Computed values

B2 PdAl (space group Pm-3m), Pb substituting for Al, 1 in 16 | r2SCAN meta-GGA (remark: doubtful) | substitution energy E_sub: 2.65 eV
AlOY3 (space group Pm-3m), Lu substituting for Y, 1 in 24 | optB88-vdW (remark: doubtful: it includes the strain energy of another functional's geometry) | substitution energy E_sub: 0.17 eV
Cu3In4Ni5 (space group P3m1), Pd substituting for Cu (next to 5 In and 9 Ni), 1 in 9 | SevenNet-0 (machine-learned potential) | substitution energy E_sub: -0.68 eV
AlB8Nb2Ta (space group P6/mmm), C substituting for B (site 2 of 2), 1 in 32 | PET-OMAD-S (machine-learned potential) | substitution energy E_sub: 1.67 eV
Al3MnSc3Si2 (space group P31m), Ge substituting for Si, 1 in 6 | HSE06 hybrid DFT (remark: not the ground state; doubtful) | substitution energy E_sub: -0.07 eV
Au4Ba2Ga3Sb (space group P-4m2), Ge substituting for Sb, 1 in 4 | PET-MAD-S 1.6 (machine-learned potential) | substitution energy E_sub: 0.31 eV
MgAl2O4 (space group Cmcm), S substituting for O (next to 2 Al and 2 Mg), 1 in 40 | MACE-MPA-0 (machine-learned potential) | substitution energy E_sub: 5.87 eV
A15 PdV3 (space group Pm-3n), Ti substituting for Pd, 1 in 8 | r2SCAN meta-GGA | substitution energy E_sub: 0.23 eV
GeSi2 (space group P2/m), Sn substituting for Si (next to 2 Ge and 2 Si), 1 in 16 | DFT (PBEsol) | substitution energy E_sub: 0.57 eV
InNbO4 (space group P2/c), Ir substituting for Nb, 1 in 4 | MACE-MPA-0 (machine-learned potential) | substitution energy E_sub: 7.33 eV
NbNi2Sn2Y (space group R3m), Ca substituting for Y, 1 in 4 | r2SCAN meta-GGA | substitution energy E_sub: 1.21 eV
Cu2S4SnZn (space group I-42m), Se substituting for Sn, 1 in 4 | r2SCAN meta-GGA | substitution energy E_sub: 2.92 eV
chalcopyrite CuAlS2 (space group I-42d), Pt substituting for Al, 1 in 8 | vdW-DF-cx (remark: doubtful: it includes the strain energy of another functional's geometry) | substitution energy E_sub: 3.78 eV
CaCdI4 (space group C2/m), Se substituting for I (next to 1 Ca and 2 Cd), 1 in 24 | PET-OMat-S+D3(BJ) (machine-learned potential) | substitution energy E_sub: 1.61 eV
Al5NiPt3 (space group P3m1), Ga substituting for Al (site 4 of 5), 1 in 20 | r2SCAN meta-GGA | substitution energy E_sub: 0.50 eV
Bi2Fe4O9 (space group Pbam), F substituting for O (site 3 of 4), 1 in 18 | r2SCAN meta-GGA (remark: not the ground state) | substitution energy E_sub: -1.05 eV